DFT results

We ran RPBE ΔSCF on r²SCAN+rVV10 geometries on a C atom (in C5H5; bonded to H and 2 C, and to Cu of the surface; one of 4 alike) of reacted MgCp2 (split into C5H5Mg (on Cu) and C5H5 (on Cu)) on uncovered (111) face of copper (θ = 1.14 nm⁻²) (remark: its lab check passed, but had no case like this; other products may be lower) and found that its C 1s binding energy (referenced to the Fermi level, calibrated to one measured line) is 284.09 eV.

When Ge(SiH3)3-H in water (before reaction begins at the bond denoted by the dash) is calculated with ωB97M-V/SMD//B3LYP-D4, the Ge-H WBO (bond to leaving group) is 0.97, the intrinsic atomic orbital (IAO) charge on the Ge center is -0.13 e, the leaving H atom charge (IAO) is -0.05 e, the highest occupied molecular orbital (HOMO) energy is -9.609 eV and the energy of the lowest unoccupied molecular orbital (which may be diffuse) is 1.008 eV.